Formula & Space group & System & Method & Remark & Result \\
\hline
diamond cubic Si & Fd-3m & B on Si's site next to a vacancy of Si, charge 0, spin 1/2, about Cs symmetry, nucleus: Si with 3 Si at 2.34 Å, with the most spin & hybrid DFT (HSE06) & - & Voronoi spin population of the atom 0.538 electrons; Ns↑ − Ns↓ in the atom's PAW sphere 0.035 electrons; local p-channel spin population (PAW-sphere projection) 0.177 electrons; d-orbital spin population in the atom's PAW sphere -0.002 electrons \\
4H-silicon carbide & - & Ni interstitial (Ni_i), 4H polytype, charge +2, spin 1, about C3v symmetry, nucleus: Si with 4 C at 1.79 to 1.98 Å and 1 Ni at 2.15 Å, 2.15 Å from the atom with the most spin, mean of 3 alike & r²SCAN on HSE06 geometries & - & Voronoi spin population of the atom 0.014 electrons \\
quartz (silica) & No. 154 & H-vacancy pair (H_i–V_Si), charge -2, spin 1/2, about C1 symmetry, nucleus: Si with 4 O at 1.60 to 1.68 Å, 3.86 Å from the atom with the most spin & hybrid DFT (HSE06) & - & Voronoi spin population of the atom 0.001 electrons; local p-channel spin population (PAW-sphere projection) 0.001 electrons; d-orbital spin population in the atom's PAW sphere 0.001 electrons \\
monoclinic hafnium oxide & No. 14 & Ta interstitial (Ta_i), charge +2, spin 1/2, about C1 symmetry, nucleus: Hf with 7 O at 2.05 to 2.25 Å, 3.83 Å from the atom with the most spin & DD-PBE0 on HSE06 geometries & - & Voronoi spin population of the atom 0.002 electrons \\
β-silicon nitride & No. 176 & P on the Si site (P_Si), charge -2, spin 1/2, about C1 symmetry, nucleus: Si with 4 N at 1.72 to 1.75 Å, 2.89 Å from the atom with the most spin, mean of 2 alike & r²SCAN on HSE06 geometries & this charge is never the stable one & Voronoi spin population of the atom 0.013 electrons \\